{"formula": "VNbSe4", "sg": "Cmmm", "xc": "PBE", "remark": "doubtful: it includes the strain energy of another functional's geometry", "formation enthalpy [eV atom⁻¹]": -0.58}
{"formula": "GeSSe", "case": "sheet", "xc": "RPBE", "formation enthalpy [eV atom⁻¹]": -0.10}
{"formula": "ordered Zr0.5Hf0.5S2", "sg": "P4/mmm", "xc": "PBEsol", "formation enthalpy [eV atom⁻¹]": -1.33}
{"formula": "TiSi2C3", "sg": "P3m1", "xc": "LDA", "formation enthalpy [eV atom⁻¹]": -0.12}
{"formula": "NbTi2Se6", "sg": "C2/m", "xc": "r²SCAN+rVV10", "remark": "doubtful: it includes the strain energy of another functional's geometry", "formation enthalpy [eV atom⁻¹]": -1.16}
{"formula": "ScBa2NbO6", "sg": "P4/mmm", "xc": "r2SCAN", "formation enthalpy [eV atom⁻¹]": -3.37}
{"formula": "ordered Ge0.5Si0.5C", "sg": "Amm2", "xc": "rev-vdW-DF2", "formation enthalpy [eV atom⁻¹]": 0.55}
{"formula": "Re2S3Se", "sg": "P3m1", "xc": "r²SCAN+rVV10", "remark": "doubtful: it includes the strain energy of another functional's geometry", "formation enthalpy [eV atom⁻¹]": -0.31}
{"formula": "CaBe2Ge2-type SrPt2As2", "xc": "SCAN", "remark": "doubtful: it includes the strain energy of another functional's geometry", "formation enthalpy [eV atom⁻¹]": -0.94}
{"formula": "NbW2Al", "sg": "Fm-3m", "xc": "AM05", "formation enthalpy [eV atom⁻¹]": 0.15}
{"formula": "Ge2N2O", "sg": "Cmc21", "xc": "PBEsol", "remark": "doubtful: it includes the strain energy of another functional's geometry", "formation enthalpy [eV atom⁻¹]": -0.60}
{"formula": "ordered Si2.5Ge0.5C2", "sg": "R3m", "xc": "LDA", "formation enthalpy [eV atom⁻¹]": 0.44}